Computed values

Formula  Symmetry  System  Theory  Result
hcp titanium  -  (0001) slab  the study of adsorption in HSE06+D4 (starting from r²SCAN's structures)  energy of adsorption of OH from the D4-corrected HSE06 hybrid functional -2.893 eV
Ti₃Sm₂Na₂O₁₀  I4/mmm  (001) slab  the study of adsorption in HSE06+D4 (starting from r²SCAN's structures)  energy of adsorption of OH from the D4-corrected HSE06 hybrid functional 2.259 eV
Rh₂ReTi₃  P4/mmm  (001) slab  the study of adsorption in HSE06+D4 (starting from r²SCAN's structures)  energy of adsorption of OH from the D4-corrected HSE06 hybrid functional -2.07 eV; E_ads(Cl) from HSE06+D4 -2.77 eV; chlorine adsorption energy minus OH adsorption energy from HSE06 with the D4 dispersion correction -0.70 eV
TiAlN₂  P4/mmm  (110) slab  the study of adsorption in HSE06+D4 (starting from r²SCAN's structures)  energy of adsorption of OH from the D4-corrected HSE06 hybrid functional -1.698 eV
Pd3Bi2Se2  C2/m  (001) surface  the study of adsorption in HSE06+D4 (starting from r²SCAN's structures)  energy of adsorption of OH from the D4-corrected HSE06 hybrid functional 0.47 eV; E_ads(O) from HSE06+D4 1.96 eV; oxygen adsorption energy minus OH adsorption energy from HSE06 with the D4 dispersion correction 1.49 eV
Sr₆YCrB₆O₁₈  R3̄  (112̄0) slab  the study of adsorption in HSE06+D4 (starting from r²SCAN's structures)  energy of adsorption of OH from the D4-corrected HSE06 hybrid functional 0.77 eV
Sr5Ta4O15  P-3m1  (0001) surface  the study of adsorption in HSE06+D4 (starting from r²SCAN's structures)  energy of adsorption of OH from the D4-corrected HSE06 hybrid functional 2.07 eV
Al₂GeS  I4̄2d  (110) slab, slab: large  the study of adsorption in HSE06+D4 (starting from r²SCAN+rVV10's structures)  energy of adsorption of OH from the D4-corrected HSE06 hybrid functional -1.26 eV; energy of adsorption of H₂O from the D4-corrected HSE06 hybrid functional -1.41 eV; adsorption energy of OH relative to that of H₂O at the HSE06-D4 level 0.15 eV